First-principles data

With PBE0-D3(BJ)//ωB97X-D3(BJ), we obtain for dissociative electron ionisation of an isolated MoOF molecule into MoO⁺, atomic fluorine and 2 outgoing electrons (remark: not checked against measurements; a ground state's spin is unsure) a thermochemical threshold energy at 0 K of 13.48 eV. With B2GP-PLYP-D3(BJ)//ωB97X-D3(BJ), we obtain for the CClBrI⁻ + I dissociation channel of electron attachment to an isolated CClBrI$_2$ molecule (remark: not checked against measurements) a thermochemical threshold energy at 0 K of -0.55 eV. Calculations on the gas-phase dissociative electron attachment e⁻ + Mo(NtBu)Cl2 → MoCl2⁻ + NtBu with r2SCAN-D4//ωB97X-D3(BJ) (remark: not checked against measurements) yield a thermochemical threshold energy at 0 K of 2.52 eV. With CCSD(T)//ωB97X-D3(BJ), we obtain for the gas-phase dissociative ionization e⁻ + IrClBr2 → IrClBr⁺ + Br + 2 e⁻ (remark: not checked against measurements; a ground state's spin is unsure) a thermochemical threshold energy at 0 K of 11.79 eV.